Computed values

a constant relaxation time in r²SCAN with spin-orbit coupling predicts that tetragonal In2TeSe4 (I4/m, no. 87) (temperature: 300, doping: 20) has a Seebeck coefficient at 300 K and an electron concentration of 10²⁰ cm⁻³ in the constant relaxation time approximation of -85 μV/K and a Seebeck coefficient at 300 K and a hole concentration of 10²⁰ cm⁻³ in the constant relaxation time approximation of 349 μV/K.

a constant relaxation time in r²SCAN with spin-orbit coupling gives half-Heusler ScRhTe (temperature: 300, doping: 20) a Seebeck coefficient at 300 K and an electron concentration of 10²⁰ cm⁻³ in the constant relaxation time approximation of -211 μV/K and a Seebeck coefficient at 300 K and a hole concentration of 10²⁰ cm⁻³ in the constant relaxation time approximation of 90 μV/K.

a constant relaxation time in r²SCAN with spin-orbit coupling gives cubic CaPb3Te4 (Pm-3m, no. 221) (temperature: 300, doping: 20) a Seebeck coefficient at 300 K and an electron concentration of 10²⁰ cm⁻³ in the constant relaxation time approximation of -34 μV/K and a Seebeck coefficient at 300 K and a hole concentration of 10²⁰ cm⁻³ in the constant relaxation time approximation of 124 μV/K.